Simulation summary

WTa in Cmmm by r2SCAN+rVV10 → ΔHf -0.06 eV per atom
Ca3P2O8 in R-3 by r²SCAN → theoretical density 3.48 g/cm3, E_compound − E_competing phases 15 meV/atom, cohesive energy 5.87 eV per atom [expt.: Ca3P2O8 (phase not stated): density 3.14 g/cm³ (amorphous powder), cohesive energy 7278 kJ/mol (298.15 K, enthalpy of atomisation at 298 K)]
AgThAsO in Cmme by r²SCAN → theoretical density 9.19 g/cm3, E_compound − E_competing phases 74 meV/atom, cohesive energy 5.59 eV per atom
Y2LaO4 in Cmcm by r²SCAN → net magnetic moment μ 0.00 μB per atom
HfGa2Mg2Lu2GeO12(100) in Ibca by r²SCAN → γ_surf 1.48 J/m^2
NbGe2 in Cccm by r²SCAN → atomic volume 16.2 Å³/atom
ThBeSiO5 in P2_1/c by HSE06 → calculated E_gap 6.61 eV
V6LuS8 in P-3m1 by r²SCAN → ΔHf -1.45 eV per atom